First-principles data

With r2SCAN on HSE06 geometries, we obtain for nitrogen at the oxygen position paired with nitrogen at the oxygen position in monoclinic hafnium oxide (charge +3, spin 1/2, on the O site with 3 Hf at a mean 2.08 Å and the O site with 3 Hf at a mean 2.08 Å, about C1 symmetry, nucleus: Hf with 6 O at 2.03 to 2.23 Å and 1 N at 2.46 Å, 2.46 Å from the atom with the most spin) (remark: the isotropic part lacks core polarization) an isotropic ¹⁷⁷Hf hyperfine coupling a of 19.7 MHz and an axial ¹⁷⁷Hf hyperfine coupling b (A∥ = a + 2b) of 2.90 MHz.